Calculations on Ba2FeCd (R3m) with hybrid DFT (HSE06) yield a calculated band gap of 0.00 eV.
Calculations on MgHN (Ama2) with DFT (r2SCAN) yield a calculated band gap of 3.20 eV.
Calculations on Sc2GeS4 (C2/m) with DFT (r2SCAN) yield a calculated band gap of 0.74 eV.
With SG4, we obtain for MoS3 (molybdenum trisulfide) (P63) a calculated band gap of 0.22 eV.